Q: What does transition-state theory on r²SCAN+rVV10 give for the reaction O-WF5* + H2 → O-WHF4* + HF (co-reactant's ligand exchange; following O-H* + WF6 → O-WF5* + HF; the grafted W is bonded to one O of the surface) on α-cristobalite SiO2(101) surface with a single-silanol density of 4.9 nm⁻² (1.63 nm² cell) (remark: this method missed its lab check on barriers)?
A: The log rate (base 10, s⁻¹ per free site) with the gas at 1 Torr as the initial state, at 100 °C is -19.2, the log rate (base 10, s⁻¹ per free site) with the gas at 1 Torr as the initial state, at 200 °C is -14.4, the log rate (base 10, s⁻¹ per free site) with the gas at 1 Torr as the initial state, at 300 °C is -11.3 and the log rate (base 10, s⁻¹ per free site) with the gas at 1 Torr as the initial state, at 400 °C is -9.1.